DFT results

* hexagonal B6TaTi2 [P6/mmm]: PBEsol+DMFT largest paramagnetic-state d-shell local moment at long times 0.071 Bohr magnetons, maximum instantaneous local moment of a d shell 1.554 Bohr magnetons, mass enhancement m*/m 1.067
* cubic TaTiW2 [Fm-3m]: PBEsol+DMFT largest paramagnetic-state d-shell local moment at long times 0.141 Bohr magnetons, maximum instantaneous local moment of a d shell 1.585 Bohr magnetons, mass enhancement m*/m 1.041
* orthorhombic GeNi: PBEsol+DMFT largest paramagnetic-state d-shell local moment at long times 0.039 Bohr magnetons, maximum instantaneous local moment of a d shell 0.985 Bohr magnetons, mass enhancement m*/m 1.157
* cubic MnPb [P213]: PBEsol+DMFT largest paramagnetic-state d-shell local moment at long times 3.731 Bohr magnetons, maximum instantaneous local moment of a d shell 3.822 Bohr magnetons
* cubic CoPRh [F-43m]: PBEsol+DMFT largest paramagnetic-state d-shell local moment at long times 0.124 Bohr magnetons, maximum instantaneous local moment of a d shell 1.392 Bohr magnetons, mass enhancement m*/m 1.297
* L12 FePd3, 2.5 GPa: PBEsol+DMFT largest paramagnetic-state d-shell local moment at long times 2.999 Bohr magnetons, maximum instantaneous local moment of a d shell 3.106 Bohr magnetons
* orthorhombic Hf2Ni2Sn [Cmmm]: PBEsol+DMFT largest paramagnetic-state d-shell local moment at long times 0.044 Bohr magnetons, maximum instantaneous local moment of a d shell 1.036 Bohr magnetons, mass enhancement m*/m 1.086
* Cu2MnZrO4 [Amm2]: PBEsol+DMFT largest paramagnetic-state d-shell local moment at long times 4.754 Bohr magnetons, maximum instantaneous local moment of a d shell 4.781 Bohr magnetons